First-principles data

Q: What does HSE06 on r2SCAN geometries give for an O atom (bonded to 2 In and 2 Zn; 3.73 Å from the defect) at an O vacancy holding one H (charge -1; as H on metal; the missing O was bonded to 1 In, 1 Ga and 2 Zn; nearest metals Zn at 1.8 Å, In at 2.0 Å, Ga at 2.2 Å, Zn at 2.3 Å and In at 3.4 Å) in a-InGaZnO$_4$ (cooling rate 270 K/ps) (remark: such values missed their lab check; a learned potential made the glass; it may ionize in a larger cell; metals trap two of the electrons, and in HSE06 such forms are almost never as stable as charge +1; includes a lasting rearrangement of the glass; the sign means little, as η is near 1)?
A: The ¹⁷O NMR quadrupolar coupling parameter C_Q is 2.81 MHz.